{"formula": "BaCdGa₂Zn", "sg": "Imm2, No. 44", "xc": "r2SCAN", "density [g/cm³]": 6.412, "mean distance to the nearest neighbour [Å]": 2.835, "lattice constant a [Å]": 4.528, "lattice constant b [Å]": 4.607, "lattice constant c [Å]": 11.29, "mean distance from the Cd site to its 4 nearest neighbours [Å]": 2.739}
{"formula": "AsIn₃P₂", "sg": "P-4m2, No. 115", "case": "P-4m2 order with 22% unlike pairs", "xc": "HSE06", "density [g/cm³]": 5.017, "mean distance to the nearest neighbour [Å]": 2.579, "lattice constant a [Å]": 4.219, "lattice constant c [Å]": 17.90}
{"formula": "Cu₂PbRhSc₄", "sg": "R-3m, No. 166", "xc": "r2SCAN", "density [g/cm³]": 6.822, "mean distance to the nearest neighbour [Å]": 2.729, "lattice constant a [Å]": 4.716, "lattice constant c [Å]": 23.40, "mean distance from the Pb site to its 14 nearest neighbours [Å]": 3.171}
{"formula": "molybdenum phosphide", "sg": "I4₁md, No. 109", "xc": "r2SCAN", "density [g/cm³]": 7.286, "mean distance to the nearest neighbour [Å]": 2.452, "lattice constant a [Å]": 3.213, "lattice constant c [Å]": 11.21, "mean distance from the Mo site to its 6 nearest neighbours [Å]": 2.459, "measured": "MoP (hexagonal, P-6m2): density = 7.34 g/cm³ (298 K)"}
{"formula": "Cd₃Hg₄SSe₆", "sg": "Cm, No. 8", "xc": "r2SCAN", "density [g/cm³]": 6.772, "mean distance to the nearest neighbour [Å]": 2.634, "lattice constant a [Å]": 14.37, "lattice constant b [Å]": 4.341, "lattice constant c [Å]": 13.00, "β of the conventional cell [°]": 95.72}
{"formula": "Mg₅SSeTe₃", "sg": "R3m, No. 160", "xc": "r2SCAN", "density [g/cm³]": 3.436, "mean distance to the nearest neighbour [Å]": 2.622, "lattice constant a [Å]": 4.373, "lattice constant c [Å]": 53.87, "mean distance from the Mg site to its 4 nearest neighbours [Å]": 2.688}
{"formula": "CdCs₂F₆Zn", "sg": "Fm-3m, No. 225", "xc": "PBEsol", "density [g/cm³]": 5.734, "mean distance to the nearest neighbour [Å]": 2.284, "lattice constant a [Å]": 8.644, "mean distance from the Cs site to its 12 nearest neighbours [Å]": 3.058}
{"formula": "Ag₃Ir₂Sc₃", "sg": "P-62m, No. 189", "xc": "r2SCAN", "density [g/cm³]": 9.530, "mean distance to the nearest neighbour [Å]": 2.755, "lattice constant a [Å]": 7.299, "lattice constant c [Å]": 3.183, "mean distance from the Ir site to its 9 nearest neighbours [Å]": 2.776}
{"formula": "As₂O₂S", "sg": "P1, No. 1", "case": "P1 order with 44% unlike pairs", "xc": "HSE06+D3", "density [g/cm³]": 3.418, "mean distance to the nearest neighbour [Å]": 1.877, "lattice constant a [Å]": 5.360, "lattice constant b [Å]": 6.191, "lattice constant c [Å]": 6.480}
{"formula": "In3Ga2N2As3", "sg": "Cm", "xc": "r2SCAN", "density [g/cm³]": 6.007, "mean distance to the nearest neighbour [Å]": 2.225, "lattice constant a [Å]": 13.03, "lattice constant b [Å]": 3.841, "lattice constant c [Å]": 9.440, "β of the conventional cell [°]": 120.5}
{"formula": "C₂LiS₂", "sg": "C2/m, No. 12", "xc": "PBEsol", "density [g/cm³]": 1.761, "mean distance to the nearest neighbour [Å]": 1.744, "lattice constant a [Å]": 7.106, "lattice constant b [Å]": 10.71, "lattice constant c [Å]": 4.773, "mean distance from the S site to its first shell of neighbours [Å]": 1.655}
{"formula": "In3Ga3Sb2As4", "sg": "P3m1", "xc": "r2SCAN", "density [g/cm³]": 5.468, "mean distance to the nearest neighbour [Å]": 2.582, "lattice constant a [Å]": 4.256, "lattice constant c [Å]": 21.24, "mean distance from the Sb site to its 4 nearest neighbours [Å]": 2.734}
{"formula": "In₃O₄V", "sg": "Imm2, No. 44", "xc": "PBEsol", "density [g/cm³]": 5.326, "mean distance to the nearest neighbour [Å]": 1.973, "lattice constant a [Å]": 5.737, "lattice constant b [Å]": 7.646, "lattice constant c [Å]": 6.530, "mean distance from the In site to its first shell of neighbours [Å]": 2.460}
{"formula": "Co₇Fe", "sg": "P4/mmm, No. 123", "xc": "r2SCAN", "density [g/cm³]": 8.892, "mean distance to the nearest neighbour [Å]": 2.472, "lattice constant a [Å]": 4.976, "lattice constant c [Å]": 3.533, "shortest distance from Co to another atom [Å]": 2.459}
{"formula": "dichromium carbide", "sg": "I4/mcm, No. 140", "xc": "PBEsol", "density [g/cm³]": 7.362, "mean distance to the nearest neighbour [Å]": 2.109, "lattice constant a [Å]": 4.837, "lattice constant c [Å]": 4.473, "mean distance from the C site to its 10 nearest neighbours [Å]": 2.135}
{"formula": "GeHf₂O₈Sn", "sg": "Pmmm, No. 47", "xc": "r2SCAN", "density [g/cm³]": 8.074, "mean distance to the nearest neighbour [Å]": 1.971, "lattice constant a [Å]": 6.267, "lattice constant b [Å]": 6.654, "lattice constant c [Å]": 6.670}
{"formula": "calcium acetylide", "sg": "P-1, No. 2", "case": "started as P-1 (form 2)", "xc": "PBEsol", "density [g/cm³]": 2.252, "mean distance to the nearest neighbour [Å]": 1.689, "lattice constant a [Å]": 3.789, "lattice constant b [Å]": 3.926, "lattice constant c [Å]": 7.146, "shortest distance from Ca to another atom [Å]": 2.551, "measured": "CaC2 (C11 tetragonal, I4/mmm): density = 2.22 g/cm³"}
{"formula": "O₄ScW", "sg": "I4₁/a, No. 88", "xc": "r2SCAN", "density [g/cm³]": 7.335, "mean distance to the nearest neighbour [Å]": 1.915, "lattice constant a [Å]": 5.014, "lattice constant c [Å]": 10.55, "mean distance from the Sc site to its 8 nearest neighbours [Å]": 2.240}
{"formula": "Cl₂CrF₄La", "sg": "I4/mmm, No. 139", "case": "spins alternating (101) planes", "xc": "r2SCAN", "density [g/cm³]": 3.055, "mean distance to the nearest neighbour [Å]": 2.067}
{"formula": "Co2NiO3", "sg": "P-3m1", "xc": "PBEsol", "remark": "not the ground state", "density [g/cm³]": 7.111, "mean distance to the nearest neighbour [Å]": 2.060, "lattice constant a [Å]": 2.815, "lattice constant c [Å]": 7.641, "mean distance from the Co site to its 6 nearest neighbours [Å]": 2.074}
{"formula": "As₇BiS₁₂", "sg": "Pm, No. 6", "xc": "r2SCAN+D3(BJ)", "density [g/cm³]": 4.147, "mean distance to the nearest neighbour [Å]": 2.315, "lattice constant a [Å]": 11.00, "lattice constant b [Å]": 3.586, "lattice constant c [Å]": 11.35, "β of the conventional cell [°]": 90.85}
{"formula": "In₃Mg", "sg": "Pm-3m, No. 221", "xc": "PBEsol", "density [g/cm³]": 6.399, "mean distance to the nearest neighbour [Å]": 3.234, "lattice constant a [Å]": 4.574, "mean distance from the Mg site to its 12 nearest neighbours [Å]": 3.234, "measured": "a = 4.6 Å (L1_2 (AuCu3 type))"}
{"formula": "CoInRu₄", "sg": "Pm, No. 6", "xc": "PBEsol", "density [g/cm³]": 11.53, "mean distance to the nearest neighbour [Å]": 2.567, "lattice constant a [Å]": 4.632, "lattice constant b [Å]": 2.727, "lattice constant c [Å]": 6.593, "β of the conventional cell [°]": 91.61}
{"formula": "diiron phosphide", "sg": "I4/mcm, No. 140", "xc": "r2SCAN", "density [g/cm³]": 7.237, "mean distance to the nearest neighbour [Å]": 2.275, "lattice constant a [Å]": 5.168, "lattice constant c [Å]": 4.903, "mean distance from the Fe site to its 4 nearest neighbours [Å]": 2.275, "measured": "Fe2P (hexagonal, P-62m): density = 6.8 g/cm³ (298 K)"}
{"formula": "Al₂CoFe", "sg": "I4/mmm, No. 139", "xc": "PBEsol", "density [g/cm³]": 6.180, "mean distance to the nearest neighbour [Å]": 2.451}
{"formula": "N₄Sc₃Ti₂", "sg": "R-3m, No. 166", "xc": "r2SCAN", "density [g/cm³]": 4.479, "mean distance to the nearest neighbour [Å]": 2.164, "lattice constant a [Å]": 3.099, "lattice constant c [Å]": 38.33, "mean distance from the Ti site to its 6 nearest neighbours [Å]": 2.155}
{"formula": "Ag₂F₂SeSr₂Te", "sg": "Cm, No. 8", "xc": "HSE06", "density [g/cm³]": 6.087, "mean distance to the nearest neighbour [Å]": 2.654, "lattice constant a [Å]": 18.13, "lattice constant b [Å]": 6.031, "lattice constant c [Å]": 9.513, "β of the conventional cell [°]": 90.12}
{"formula": "ReS₄Te₄W₃", "sg": "Pm, No. 6", "xc": "r2SCAN+D3(BJ)", "density [g/cm³]": 8.751, "mean distance to the nearest neighbour [Å]": 2.501, "lattice constant a [Å]": 5.770, "lattice constant b [Å]": 3.327, "lattice constant c [Å]": 13.60, "β of the conventional cell [°]": 90.26}
{"formula": "BaIrSnO6", "sg": "P312", "xc": "r2SCAN", "density [g/cm³]": 6.325, "mean distance to the nearest neighbour [Å]": 2.044, "lattice constant a [Å]": 5.367, "lattice constant c [Å]": 5.727, "mean distance from the Sn site to its 6 nearest neighbours [Å]": 2.076}
{"formula": "CdS₄Sn₃", "sg": "Pm-3m, No. 221", "xc": "PBEsol", "density [g/cm³]": 5.471, "mean distance to the nearest neighbour [Å]": 2.829, "lattice constant a [Å]": 5.658, "mean distance from the Cd site to its 6 nearest neighbours [Å]": 2.829}
{"formula": "InNi₅", "sg": "P-62m, No. 189", "xc": "PBEsol", "density [g/cm³]": 9.568, "mean distance to the nearest neighbour [Å]": 2.487, "lattice constant a [Å]": 4.459, "lattice constant c [Å]": 4.116, "mean distance from the In site to its 12 nearest neighbours [Å]": 2.604}
{"formula": "Ag₃KLiNaP₂", "sg": "R3m, No. 160", "xc": "r2SCAN", "density [g/cm³]": 4.248, "mean distance to the nearest neighbour [Å]": 2.646, "lattice constant a [Å]": 5.638, "lattice constant c [Å]": 19.36, "mean distance from the Ag site to its 2 nearest neighbours [Å]": 2.452}